DFT results

With MACE-MPA-0 (machine-learned potential), we obtain for orthorhombic Ag3Au4La2 in Fmmm a bulk modulus B_0 of 74 GPa.

Calculations on orthorhombic TaAsTe in Immm with PET-OMAD-S (machine-learned potential) yield a bulk modulus B_0 of 99 GPa.

With MACE-MPA-0 (machine-learned potential), we obtain for tetragonal Zr8Si in I4/mmm (remark: doubtful: it relaxed to a cell whose proportions differ from the given one's by over 8%) a bulk modulus B_0 of 95 GPa.

Calculations on rhombohedral SnPd2Ti2 in R-3m with PBEsol yield a bulk modulus B_0 of 150 GPa.

Calculations on trigonal Ag2LaSrGe2 in P-3m1 with PET-OMAD-S (machine-learned potential) (remark: doubtful: it relaxed to a cell whose proportions differ from the given one's by over 8%) yield a bulk modulus B_0 of 58 GPa.

Calculations on tetragonal Cu9Ag in P4/m with EAM (force field) yield a bulk modulus B_0 of 142 GPa.

Calculations on tetragonal Pd2Pt12MoV in I4/mmm with HSE06 yield a bulk modulus B_0 of 265 GPa.

With PET-MAD-S 1.6+D3(BJ) (machine-learned potential), we obtain for monoclinic Mo5S6Se4 in Cm a bulk modulus B_0 of 45 GPa.

Calculations on monoclinic Ni7Pt2Co2 in C2/m with EAM (force field) yield a bulk modulus B_0 of 192 GPa.

Calculations on cubic elemental iron (Fe) in Fm-3m with r2SCAN yield a bulk modulus B_0 of 316 GPa. In experiments on Fe (bcc, Im-3m), the bulk modulus is 168.3 GPa.

With PET-OMat-S (machine-learned potential), we obtain for orthorhombic Zn2Ca2Sr3Ba5 in Imm2 a bulk modulus B_0 of 12 GPa.

Calculations on TaNb2Ge6 in C222 with MACE-MPA-0 (machine-learned potential) yield a bulk modulus B_0 of 183 GPa.